Calculated properties

formula & symmetry & system & theory & remark & result \\
\hline
ordered Mg0.5Zn0.5S & Cm & electrons as charge carriers & HSE06 + SOC & - & Seebeck coefficient at 600 K and a carrier concentration of 1e+18 cm⁻³ -399 μV K⁻¹; Seebeck coefficient at 600 K and a carrier concentration of 1e+19 cm⁻³ -209 μV K⁻¹; Seebeck coefficient at 600 K and a carrier concentration of 1e+20 cm⁻³ -69 μV K⁻¹ \\
La2NCl3 & Ibam & p-type conduction & HSE06 + SOC & - & Seebeck coefficient at 600 K and a carrier concentration of 1e+18 cm⁻³ 760 μV K⁻¹; Seebeck coefficient at 600 K and a carrier concentration of 1e+19 cm⁻³ 562 μV K⁻¹; Seebeck coefficient at 600 K and a carrier concentration of 1e+20 cm⁻³ 366 μV K⁻¹; Seebeck coefficient at 600 K and a carrier concentration of 1e+21 cm⁻³ 187 μV K⁻¹ \\
RhIn3 & P42/mnm & electrons & r²SCAN + SOC & The undoped crystal's own electrons and holes change the coefficient by 10 μV/K or more up to 10²¹ per cm³ at 300 K, up to 10²¹ at 600 K and up to 10²¹ at 900 K, and the second set's often at heavier doping and lower temperature too. Those values, of which some even have their sign reversed, hang on the overlap, and on giving electrons and holes the same relaxation time. HSE06 gives these bands no gap & Seebeck coefficient at 600 K and a carrier concentration of 1e+18 cm⁻³ -6 μV K⁻¹; Seebeck coefficient at 600 K and a carrier concentration of 1e+19 cm⁻³ -6 μV K⁻¹; Seebeck coefficient at 600 K and a carrier concentration of 1e+20 cm⁻³ -6 μV K⁻¹; Seebeck coefficient at 600 K and a carrier concentration of 1e+21 cm⁻³ -7 μV K⁻¹ \\
LaGaTeO6 & P-31c & p-type conduction & HSE06 + SOC & - & Seebeck coefficient at 600 K and a carrier concentration of 1e+18 cm⁻³ 827 μV K⁻¹; Seebeck coefficient at 600 K and a carrier concentration of 1e+19 cm⁻³ 628 μV K⁻¹; Seebeck coefficient at 600 K and a carrier concentration of 1e+20 cm⁻³ 430 μV K⁻¹; Seebeck coefficient at 600 K and a carrier concentration of 1e+21 cm⁻³ 234 μV K⁻¹ \\